Ni(CH3NC(CH3)NCH2) adsorbed on Ni-terminated δ-Ni2Si(100) (axes b < a < c) was studied in RPBE//rev-vdW-DF2 (remark: the same calculation in rev-vdW-DF2 missed its lab check), where its formation energy ΔEf with respect to solid nickel and gaseous CH₄, NH₃ and H₂ equals 5.30 eV.
Within RPBE//rev-vdW-DF2, CN on Al/Sc-terminated Al₃Sc(111) (remark: the same calculation in rev-vdW-DF2 missed its lab check; the surface itself rearranges) is found to have a formation energy E_f with respect to gaseous CH₄, NH₃ and H₂ of 2.73 eV.
one F atom replacing one O atom in a-InGaZnO₄ at a reduced density of 5.53 g/cm³ (O site with Zn–O = 1.98 Å and In–O = 2.15, 2.40, 2.40 Å before defect formation, EF = E_CBM, chemical potentials from ½F₂ and ½O₂) was studied in HSE06 (relaxed in HSE06) (remark: a learned potential made the glass; not checked against measurements; one site in one model), where its formation energy in charge state +1 equals -1.53 eV and its formation energy in charge state -1 equals -0.30 eV.
Within r2SCAN+rVV10//rev-vdW-DF2, SiC on Co/Si-terminated CoSi(100) (remark: the same calculation in rev-vdW-DF2 missed its lab check; the slab's lower magnetic state isn't used) is found to have a formation energy E_f with respect to gaseous CH₄, SiH₄ and H₂ of 1.78 eV.
Within RPBE//rev-vdW-DF2, N atom adsorbed on the Mo(110) surface (remark: the same calculation in rev-vdW-DF2 missed its lab check) is found to have a ΔEf [NH₃(g)/H₂(g) reference] of -0.59 eV.
interstitial O in a non-crystalline In-Ga-Zn mixed oxide (In:Ga:Zn = 3:2:1 by moles of metal) (at a site where it rests at charge 0 as a peroxide ion, with O bonded to In at 2.11 Å, In at 2.34 Å, In at 2.56 Å, and O bonded to In at 2.17 Å, In at 2.26 Å, In at 2.31 Å, Fermi level at the conduction band minimum, against ½O2) was studied in r2SCAN meta-GGA (remark: a learned potential made the glass; not checked against measurements, and a related check on crystals missed; a single hole may be bound too weakly; one site in one model; includes a lasting rearrangement of the glass), where its formation energy in charge state -1 equals 0.26 eV.
Within r2SCAN+rVV10//rev-vdW-DF2, RuH(PF₃)₂ on CsCl-type RuSi(110) terminated by both Ru and Si (remark: the same calculation in rev-vdW-DF2 missed its lab check) is found to have a formation energy ΔEf with respect to solid ruthenium and gaseous HF, PH₃ and H₂ of -5.77 eV.
one added water molecule (whole or as two hydroxyls) in amorphous Ga-Zn oxide (Ga:Zn = 1:5) (at a site beside a void where it rests at charge 0 as two hydroxyls, with O bonded to Zn at 1.95 Å, Zn at 1.96 Å, and O bonded to Zn at 2.02 Å, Ga at 2.05 Å, Zn at 2.06 Å, Fermi level at the conduction band minimum, against water vapour) was studied in DD-PBE0 (remark: a learned potential made the glass; not checked against measurements, and a related check on crystals missed; without dispersion; one site in one model), where its formation energy in charge state 0 equals -1.36 eV.
A neutral missing tantalum atom in tantalum disilicide (TaSi₂) (space group P6₂22) (chemical-potential range limited by precipitation of the pure elements or by vacancies forming spontaneously, without other compounds as competing phases) was studied in r2SCAN meta-GGA (remark: not checked against measurements), where its formation energy under Ta-rich conditions equals 3.39 eV and its formation energy under Si-rich conditions equals 2.01 eV.
Within rev-vdW-DF2, Rh(cyclo[CCHCHCHCH])(cod) adsorbed on Rh(111) (cod: 1,5-cyclooctadiene) (remark: this method missed its lab check) is found to have a formation energy (reference species: Rh(s), CH₄(g), H₂(g)) of 10.97 eV.
Within DD-PBE0, interstitial O in amorphous In-Ga oxide (In:Ga = 2:1) (at a site where it rests at charge 0 as a peroxide ion, with O bonded to In at 2.18 Å, In at 2.23 Å, In at 2.26 Å, and O bonded to In at 2.17 Å, In at 2.43 Å, In at 2.56 Å, Fermi level at the conduction band minimum, against ½O2) (remark: a learned potential made the glass; not checked against measurements, and a related check on crystals missed; one site in one model) is found to have a formation energy in charge state 0 of 1.15 eV and a formation energy in charge state -2 of -1.08 eV.
RuO(dmpd) adsorbed on Ru(10-11) (dmpd: 2,4-dimethylpentadienyl) was studied in RPBE//rev-vdW-DF2 (remark: the same calculation in rev-vdW-DF2 missed its lab check), where its formation energy ΔEf with respect to solid ruthenium and gaseous CH₄, H₂O and H₂ equals 7.35 eV.
chlorine substituting for oxygen in amorphous indium gallium zinc oxide (In:Ga:Zn = 5:1:6) (O site with Ga–O = 1.87 Å and Zn–O = 2.02, 2.10, 2.14 Å before defect formation, EF = E_CBM, chemical potentials from ½Cl₂ and ½O₂) was studied in r2SCAN meta-GGA (remark: a learned potential made the glass; not checked against measurements; one site in one model; may include the glass's own relaxation; in a larger cell the conduction band may take its electrons), where its formation energy in charge state -1 equals 2.65 eV.
one added water molecule (whole or as two hydroxyls) in amorphous In-Zn oxide (In:Zn = 1:1) (at a site beside a void where it rests at charge 0 as two hydroxyls, with O bonded to Zn at 1.98 Å, Zn at 2.08 Å, In at 2.32 Å, and O bonded to Zn at 2.03 Å, Zn at 2.03 Å, In at 2.24 Å, Fermi level at the conduction band minimum, against water vapour) was studied in HISS (remark: a learned potential made the glass; not checked against measurements, and a related check on crystals missed; without dispersion; one site in one model; includes a lasting rearrangement of the glass), where its formation energy in charge state 0 equals -1.75 eV.
B adatom on Al/Rh-terminated RhAl(110) was studied in r2SCAN+rVV10//rev-vdW-DF2 (remark: the same calculation in rev-vdW-DF2 missed its lab check), where its ΔEf [BH₃(g)/H₂(g) reference] equals -0.61 eV.
Ti(NH3)Br adsorbed on N/Ti-terminated TiN(100) was studied in RPBE//rev-vdW-DF2 (remark: the same calculation in rev-vdW-DF2 missed its lab check), where its formation energy ΔEf with respect to solid titanium and gaseous HBr, NH₃ and H₂ equals -0.96 eV.
C atom adsorbed on the Co(0001) surface was studied in r2SCAN+rVV10//rev-vdW-DF2 (remark: the same calculation in rev-vdW-DF2 missed its lab check), where its ΔEf [CH₄(g)/H₂(g) reference] equals 2.51 eV.
Within optB88-vdW//rev-vdW-DF2, CH₃C(C)CH adsorbed on the N-terminated (101̄1) surface of ε-TaN (remark: the same calculation in rev-vdW-DF2 missed its lab check) is found to have a ΔEf [CH₄(g)/H₂(g) reference] of 3.09 eV.
Within RPBE//rev-vdW-DF2, adsorbed O atom on F-precovered Ir(111), F precoverage 11.6 × 10¹⁴ cm⁻² (1.03 nm² of surface per periodic cell) (remark: the same calculation in rev-vdW-DF2 missed its lab check on clean surfaces) is found to have a ΔEf [H₂O(g)/H₂(g) reference] of 1.03 eV and an adsorption energy relative to that on the clean surface (positive = destabilized) of 0.18 eV.
Within DD-PBE0, the F dopant at the O site of amorphous In-Zn-O with cation ratio In:Zn = 1:2 (at an O site with original Zn–O bonds of 1.95 and 2.03 Å and In–O bonds of 2.12 and 2.51 Å, EF at the CBM, referenced to ½F₂ and ½O₂) (remark: a learned potential made the glass; not checked against measurements; one site in one model) is found to have a formation energy in charge state +1 of -1.23 eV and a formation energy in charge state -1 of 0.11 eV.
Within RPBE//rev-vdW-DF2, Cu(C₂H₅)/Cu(111) (remark: the same calculation in rev-vdW-DF2 missed its lab check) is found to have a formation energy (reference species: Cu(s), CH₄(g), H₂(g)) of 2.45 eV.
F on O's site in amorphous In-Ga-Zn oxide (In:Ga:Zn = 3:1:1) (at an O site originally bonded to In at 2.09 Å, In at 2.12 Å, In at 2.15 Å, Fermi level at the conduction band minimum, against ½F2 and ½O2) was studied in HISS (remark: a learned potential made the glass; not checked against measurements; one site in one model), where its formation energy in charge state +1 equals -1.43 eV.
Within rev-vdW-DF2, N(CH₃)₂_ad on the Si-terminated (112) facet of tetragonal MoSi₂ in the presence of 15.7 preadsorbed silicon atoms per nm² (1.65 nm² of surface per periodic cell) (remark: this method missed its lab check on clean surfaces; the surface itself rearranges; the layer rearranges into a lower form than its reference; the search may have missed a lower arrangement of the layer; the layer is metastable) is found to have a formation energy E_f with respect to gaseous CH₄, NH₃ and H₂ of 0.29 eV.
Within HSE06 hybrid DFT, interstitial F in a non-crystalline In-Ga-Zn mixed oxide (In:Ga:Zn = 1:3:2 by moles of metal) (mean over 3 sites with 1 In + 1 Ga around the defect's anion, Fermi level at the conduction band minimum, against ½F2) (remark: a learned potential made the glass; not checked against measurements) is found to have a formation energy in charge state -1 of -3.32 eV.